DFT results

SrYAlSe4 (P21/m); r2SCAN+rVV10; distance to the next valence band: 0.38 eV
Nb2AuSn (P4/mmm); r2SCAN; permittivity at 633 nm (ε1): -1.1; permittivity at 633 nm (ε2): 18